Calculated properties

We ran PET-OMat-S (machine-learned potential) on tetragonal AlGa₆As₇ (No. 119) and found that its isotropic average of the lattice thermal conductivity tensor at 300 K is 22.20 W/(m K), its phonon thermal conductivity perpendicular to the c-axis at 300 K is 25.55 W/(m K) and its mean κ_lat of the monoisotopic crystal at T = 300 K is 22.52 W/(m K).
We ran r2SCAN+D4 on trigonal InSiS₃ (No. 162) and found that its m_h* (harmonic average over directions) is 1.850 m0.
When orthorhombic Al₆Ru₃Ti₂Hf (No. 44) is calculated with DFT-PBEsol, the shear modulus (VRH average) is 50.17 GPa, the VRH-averaged elastic modulus E is 136.9 GPa, the Γ-point frequency of the computational cell's topmost phonon branch is 396.4 cm-1, the ΔH_mix relative to TiRuAl₂ (F-43m) and HfRuAl₂ (F-43m) is 1.287 meV atom⁻¹, the Hill-averaged Poisson ratio is 0.365 and the aggregate compressional wave velocity V_P is 5.800 km/s.
When tetragonal Ru₄Nb₅Hf₃ (No. 139) (-1% [001] uniaxial strain) is calculated with DFT-PBEsol (remark: without LO-TO splitting), the highest-frequency Γ mode without LO–TO splitting is 228 cm-1.
We ran PET-OMAD-S (machine-learned potential) on cubic RuLuNaH₆ (No. 216) and found that its aggregate compressional wave velocity V_P is 4.203 km/s, its S-wave velocity of the polycrystalline material is 2.334 km/s and its Debye characteristic temperature from elastic data is 372.8 K.
When HgZn3SSe3 (P3m1) is calculated with DFT-PBEsol (remark: without LO-TO splitting), the highest-frequency Γ mode without LO–TO splitting is 310 cm-1.
When monoclinic Al₂CaGe₂ (No. 12) is calculated with r2SCAN+SOC, the density of states N(E) averaged over approximately E_F ± 0.4 eV is 0.080 states/eV per atom.
When CaAl2C2 (P-3m1) is calculated with DFT-PBEsol, the lowest zone-centre optic mode frequency (negative when imaginary) is 201.6 cm-1.
When tetragonal Ca₂OTe (No. 122) (in the unit cell of Cd₂OTe) is calculated with DFT-r2SCAN (remark: without LO-TO splitting), the highest-frequency Γ mode without LO–TO splitting is 515 cm-1.
When orthorhombic Mg₂ScTi₃C₂Sn₂ (No. 69) is calculated with DFT-PBEsol, the E_f is -0.46 eV per atom.
We ran MACE-MPA-0+D3(BJ) (machine-learned potential) on Hf2ZrS4Se2 (P3m1) and found that its cell volume per atom is 22.5 Å³/atom.
When tetragonal ordered HgSn₀.₅Si₀.₅Bi₂ (No. 82) is calculated with rSCAN (remark: doubtful: it includes the strain energy of another functional's geometry), the E_f is 0.19 eV per atom.
We ran HISS+SOC on monoclinic TiWNb₂C₄ (No. 8) and found that its cell volume per atom is 10.8 Å³/atom.
When PdSn2 (Pnnm) is calculated with DFT-r2SCAN, the ρ_calc is 8.392 g/cc, the mean nearest-neighbour distance is 2.711 Å, the unit cell dimension a is 6.427 Å, the b lattice parameter is 6.553 Å, the c is 3.231 Å and the mean Pd-site bond distance (CN = 6) is 2.712 Å.
We ran DFT-HSE06 on Sc2Ru3Pt (R-3m) and found that its calculated band-gap energy is 0.00 eV.
We ran MVS on monoclinic VCl₂ (No. 12) (+4.5% shear, axes [010] and [001]) and found that its maximum spin magnetic moment on a single atom is 2.663 μ_B.